First-principles data

formula	space group	system	method	remark	result
MoP	#187	Ti$_{i}$ defect	optB86b-vdW on r2SCAN geometries	not checked against measurements	dissolution energy of Ti, referenced to bulk Ti 5.51 eV
tetragonal SrTiO3	I4/mcm	Ru on Ti's site, charge 0, spin 1, about C1 symmetry, nucleus: O with 1 Ru at 1.94 Å, 1 Ti at 1.99 Å and 2 Sr at 2.68 to 2.69 Å, 1.94 Å from the atom with the most spin	HSE06 hybrid DFT	some of the distortion may be the host's own	p-projected spin magnetization within the atom's PAW sphere 0.101 electrons
elementary step Ru(cyclo[CH$_{2}$CHCHCHCHCH])* → Ru* + cyclo[CH$_{2}$CHCHCHCHCH]* over RuAl(110) with mixed Al/Ru termination	-	-	harmonic transition-state theory on optB88-vdW//rev-vdW-DF2	the same calculation in rev-vdW-DF2 missed its lab check on barriers; an adsorbate's ring lies on the surface, and has nearly left its metal; DFT didn't follow the whole path; further bonds break past the saddle	log10 k$_{fwd}$ (s⁻¹) at 200 °C 0.5; log10 k$_{fwd}$ (s⁻¹) at 300 °C 2.7; log10 k$_{fwd}$ (s⁻¹) at 400 °C 4.3
amorphous InGaZnO_x (In/Ga/Zn molar ratio 5/1/6)	-	In atom (neighbours O at 2.08, 2.08, 2.11, 2.12 and 2.25 Å; nearest metal Zn at 3.07 Å; 2.55 Å from the defect) at interstitial H (charge +1; as a hydroxyl; nearest metals In at 2.5 Å, In at 2.6 Å, In at 2.7 Å, Ga at 2.7 Å and Zn at 3.0 Å)	r2SCAN ΔSCF	not checked against measurements; a learned potential made the glass; without the cell's charged background, about 0.2 eV higher per unit of positive charge	In 3d core-level binding energy shift relative to the In average in the defect-free film 0.31 eV